Calculated properties

We ran r²SCAN on r²SCAN+rVV10 geometries on a free-standing (100) film of 6 cation layers cut from monoclinic (P21/c) Hf0.5Zr0.5O2 (Hf and Zr in alternate planes, with 2 NH3 taken up on each face per 27 Å² cell) (remark: not checked against measurements) and found that its surface energy σ (mean of both faces, relative to the crystal and free NH3 at 0 K) is 0.49 J/m2, its formation energy relative to monoclinic P21/c bulk and gas-phase NH3 at 0 K is 139.1 meV per cation and its mean NH3 uptake energy per molecule, relative to the adsorbate-free film (negative if downhill) is -1.155 eV.
When a freestanding ZrO2 membrane with (111) faces and 5 cation layers, derived from the monoclinic P21/c polymorph (O → 2 F substitution, 2 per 49 Å² on each side) is calculated with r²SCAN on r²SCAN+rVV10 geometries (remark: not checked against measurements), the surface energy σ (mean of both faces, relative to the crystal and free HF and H2O at 0 K) is -0.06 J/m2, the energy with respect to the bulk monoclinic (P21/c) phase and isolated HF and H2O molecules at 0 K is -17.7 meV per cation, the ΔE per O → 2 F exchange vs. the bare slab (HF in, H2O out, negative if favorable) is -2.155 eV and the absolute electrostatic potential energy difference between the vacuum regions on either side of the slab is 0.00 eV.
We ran PBEsol on r²SCAN+rVV10 geometries on a free-standing (112) film of 6 cation layers cut from anatase (I41/amd) TiO2 (at +2% biaxial strain, bare) (remark: not checked against measurements) and found that its surface energy σ (mean of both faces, relative to the equally strained crystal) is 0.81 J/m2 and its absolute electrostatic potential energy difference between the vacuum regions on either side of the slab is 0.00 eV.
When a freestanding HfO2 membrane with (011) faces and 8 cation layers, derived from the monoclinic P21/c polymorph (after replacement of 1 O with 1 NH per 37 Å² on each of the two surfaces) is calculated with one-shot HSE06 on r²SCAN+rVV10 orbitals and geometries (remark: not checked against measurements), the surface energy σ (mean of both faces, relative to the crystal and free NH3 and H2O at 0 K) is 2.02 J/m2, the energy with respect to the bulk monoclinic (P21/c) phase and isolated NH3 and H2O molecules at 0 K is 586.6 meV per cation and the E(products) − E(reactants) per O replaced by NH when the bare slab reacts with NH3 and liberates H2O is 0.937 eV.